Calculated properties

1. β-Si3N4 [P63/m], Ti on Si's site next to a vacancy of N, charge -2, spin 1/2, on the N site with 3 Si at a mean 1.74 Å, about Cs symmetry, nucleus: N with 2 Si at 1.67 Å and 1 Ti at 2.01 Å, 2.01 Å from the atom with the most spin, mean of 2 alike: r²SCAN on HSE06 geometries ¹⁴N quadrupole coupling constant e²qQ/h 1.27 MHz, atomic spin population (Voronoi partitioning) 0.008 electrons